Simulation summary

formula  case  theory  remark  net GPC (Al, 100 °C) [atoms/nm²]  net GPC (Ir, 100 °C) [atoms/nm²]  net GPC (Al, 200 °C) [atoms/nm²]  net GPC (Ir, 200 °C) [atoms/nm²]
thermal ALD of IrAl on Al/Ir-terminated IrAl(110) from Ir(acac)3, then AlH3(N(CH3)3)  doses: 10 Pa for 2 s then 100 Pa for 10 s, with 5 s purges, acac: acetylacetonate  a mean-field microkinetic model on rev-vdW-DF2 (worse than guessing on published processes)  this model missed its lab check; the model has no sink for the precursor's carbon, so any that stays limits growth; the cycles deposit an excess of the co-reactant's metal, with solid Al2O3 favoured; the co-reactant alone keeps depositing its own metal  2.0  0.00  1400  0.00